Simulation summary

amorphous In-Zn oxide (In:Zn = 1:5), Zn atom (bonded to 4 O at 1.96 to 2.16 Å), defect-free, quenched sample 6; r2SCAN meta-GGA (remark: such values missed their lab check; a learned potential made the glass); nuclear quadrupole coupling constant C_Q of ⁶⁷Zn -23.8 MHz; asymmetry parameter of the nuclear quadrupole interaction 0.86
amorphous indium gallium zinc oxide with an atomic ratio of In:Ga:Zn = 2:1:3, Zn atom (bonded to 5 O at 1.89 to 2.41 Å), sample 4, generated by quenching, no defect introduced; HSE06 on r2SCAN geometries (remark: such values missed their lab check; a learned potential made the glass); nuclear quadrupole coupling constant C_Q of ⁶⁷Zn -22.7 MHz